Calculated properties

Within r2SCAN, K3NaMoWO8 (P3m1) (+1% uniaxial strain along [11-20]) is found to have a strain energy per atom of 0.217 meV atom⁻¹ and a uniaxial stress σ (positive in tension) of 0.407 GPa.